ordered Ga0.5Al0.5As [Cm], Cm order | DFT (PBE) | energy relative to the P1 order: -0.843 meV/atom